Simulation summary

When a (11-20)-oriented surface of BaAgP (P6<sub>3</sub>/mmc) (d<sub>slab</sub> = 4.4 Å) is calculated with GGA-PBEsol, the ionization potential is 3.26 eV. We ran LDA on the Zn<sub>Tl</sub> defect (site 1 of 2) in RbTlBr<sub>3</sub> (R-3) (site fraction 1/6) and found that its calculated widest gap near the Fermi level is 1.291 eV and its calculated gap between filled and empty levels is 0.000 eV. When the V<sub>Tc</sub><sup>×</sup> defect in TcSi (P2<sub>1</sub>3) (simulation box of 32 atoms) is calculated with HSE, the density of states within about 0.4 eV of the Fermi level is 0.506 states/eV per atom. We ran MACE-MPA-0 (machine-learned potential) on Ca<sub>2</sub>Pd<sub>4</sub>Ga<sub>3</sub>Si (P-4m2) (remark: doubtful: it relaxed to a cell whose proportions differ from the given one's by over 8%) and found that its shear modulus (Hill average) is 16.66 GPa, its Young's modulus (Hill average) is 46.58 GPa, its elastic constant C11 is 97.30 GPa, its elastic constant C12 is 50.55 GPa, its elastic constant C13 is 76.15 GPa and its elastic constant C33 is 104.1 GPa. We ran PET-OMat-S (machine-learned potential) on a (100)-oriented surface of MoMn<sub>2</sub>B<sub>4</sub> (Immm) (d<sub>slab</sub> = 6.0 Å) and found that its surface energy is 2.94 J/m². We ran LDA on the Au<sub>Cd</sub> defect (site 2 of 2) in Mg<sub>3</sub>Cd<sub>2</sub>HgS<sub>6</sub> (Cm) (site fraction 1/6) (remark: doubtful: it includes the strain energy of another functional's geometry) and found that its substitution energy is 2.42 eV. We ran LDA on the Na<sub>S</sub><sup>×</sup> defect in Na<sub>2</sub>SO<sub>3</sub> (P-3) (36-atom simulation cell, with respect to the elemental phases) (remark: doubtful: it includes the strain energy of another functional's geometry) and found that its formation energy is 6.55 eV. We ran HSE on the Y<sub>Ca</sub> defect in CaCu<sub>3</sub>O<sub>4</sub> (Cmmm) (site fraction 1/4) (remark: doubtful: the moment doesn't fit the electron count, so bands are partly filled on this k-mesh) and found that its calculated widest gap near the Fermi level is 2.128 eV, its calculated gap between filled and empty levels is 0.000 eV, its net spin moment of the cell is 4.5 μB and its largest spin moment on one atom is 0.632 μB.